First-principles data

- 3C-silicon carbide [F-43m], Fe interstitial, neutral, 2 unpaired electrons, 1e20 defects/cm³: HSE06 (partly with r²SCAN force constants) + T-matrix and Boltzmann transport (remark: the same calculation in r2SCAN missed its lab check; leaves out scattering by the defect's spin or reorientation; from a small supercell, whose images affect the defect strongly) average rate of phonon scattering by defects at 2 THz from bond-stiffness changes alone 0.24 ns⁻¹, average rate of phonon scattering by defects at 3 THz from bond-stiffness changes alone 1.5 ns⁻¹, average rate of phonon scattering by defects at 4 THz from bond-stiffness changes alone 6.7 ns⁻¹, average rate of phonon scattering by defects at 6 THz from bond-stiffness changes alone 94 ns⁻¹, average rate of phonon scattering by defects at 8 THz from bond-stiffness changes alone 120 ns⁻¹, average rate of phonon scattering by defects at 12 THz from bond-stiffness changes alone 120 ns⁻¹
- diamond (carbon), substitutional O, neutral, 2 unpaired electrons, 1e20 defects/cm³: PBEsol (partly with r²SCAN force constants) + T-matrix and Boltzmann transport (remark: the same calculation in r2SCAN missed its lab check; leaves out scattering by the defect's spin or reorientation; from a small supercell, whose images affect the defect strongly) average rate of phonon scattering by defects at 4 THz from bond-stiffness changes alone 0.28 ns⁻¹, average rate of phonon scattering by defects at 6 THz from bond-stiffness changes alone 1.6 ns⁻¹, average rate of phonon scattering by defects at 8 THz from bond-stiffness changes alone 6.2 ns⁻¹, average rate of phonon scattering by defects at 12 THz from bond-stiffness changes alone 75 ns⁻¹, average rate of phonon scattering by defects at 16 THz from bond-stiffness changes alone 140 ns⁻¹, average rate of phonon scattering by defects at 24 THz from bond-stiffness changes alone 96 ns⁻¹
- α-Al2O3 [R-3c], W on Al's site, neutral, 3 unpaired electrons, 1e20 defects/cm³: PBEsol (partly with r²SCAN force constants) + T-matrix and Boltzmann transport (remark: the same calculation in r2SCAN missed its lab check; leaves out scattering by the defect's spin or reorientation) average rate of phonon scattering by defects at 2 THz from bond-stiffness changes alone 0.56 ns⁻¹, average rate of phonon scattering by defects at 3 THz from bond-stiffness changes alone 3.0 ns⁻¹, average rate of phonon scattering by defects at 4 THz from bond-stiffness changes alone 9.7 ns⁻¹, average rate of phonon scattering by defects at 6 THz from bond-stiffness changes alone 47 ns⁻¹, average rate of phonon scattering by defects at 8 THz from bond-stiffness changes alone 58 ns⁻¹, average rate of phonon scattering by defects at 12 THz from bond-stiffness changes alone 100 ns⁻¹
- monoclinic gallia, F interstitial, charge -1, no free-carrier scattering, 1e20 defects/cm³: r²SCAN + T-matrix and Boltzmann transport (remark: this method missed its lab check on dopants that give free carriers; the defect's scattering is probably a little low) average rate of phonon scattering by defects at 1.5 THz from bond-stiffness changes alone 1.3 ns⁻¹, average rate of phonon scattering by defects at 2 THz from bond-stiffness changes alone 5.8 ns⁻¹, average rate of phonon scattering by defects at 3 THz from bond-stiffness changes alone 30 ns⁻¹, average rate of phonon scattering by defects at 4 THz from bond-stiffness changes alone 80 ns⁻¹, average rate of phonon scattering by defects at 6 THz from bond-stiffness changes alone 80 ns⁻¹